Simulation summary

When La2Ag2Zn (C2/m, monoclinic) is calculated with r²SCAN, the bulk modulus of elasticity is 52.4 GPa.
When Cs2MnW3O12 (R-3m, rhombohedral) is calculated with HSE, the calculated minimum vertical gap between the valence and conduction bands is 3.03 eV and the calculated fundamental gap including spin–orbit effects is 2.77 eV.
When MgCoO(PO4) (P-1, triclinic) is calculated with r2SCAN+U, the incompressibility is 130 GPa.
We ran HSE on Na2CeNdSe4 (P2/m, monoclinic) (remark: 4f levels left out) and found that its calculated minimum vertical gap between the valence and conduction bands is 2.66 eV.
When Sr2CuIn3 (Cm, monoclinic) is calculated with r²SCAN, the imaginary dielectric function ε2 (interband only) at 3 eV is 11 and the imaginary dielectric function ε2 (interband only) at 5 eV is 4.1.
We ran r²SCAN on Mg2Pt2Zn (Immm, orthorhombic) and found that its atomic volume is 17.0 Å³ per atom.
We ran r2SCAN+rVV10 shifted to the HSE06 gap on Pb3GeBr8 (R-3m) and found that its n(0) is 2.25, its electronic dielectric constant is 5.05, its refractive index n (λ = 589 nm) is 2.37, its Δn(λ → ∞) is 0.075, its birefringence Δn at 589 nm is 0.087 and its Vd is 14.
We ran r²SCAN on CsAgBiF6 (P1, triclinic) and found that its size of the spin moment per silver atom with spin-orbit interaction included is 0.54 μ_B.